Calculated properties

Ba₂SrRhO₆ in No. 225; r²SCAN; Curie Weiss temperature -197 K